An O atom (bonded to 3 Ga; 2.65 Å from the defect) at interstitial H (charge -1; as H on metal; nearest metals In at 1.9 Å, In at 2.2 Å, Ga at 2.6 Å, Ga at 2.6 Å and Zn at 2.8 Å) in InGaZnO4 in the amorphous phase was studied in LAK on r2SCAN geometries (remark: such values missed their lab check; a learned potential made the glass; usually not the lowest form at this charge), where its quadrupole coupling C_Q of ¹⁷O equals 5.63 MHz.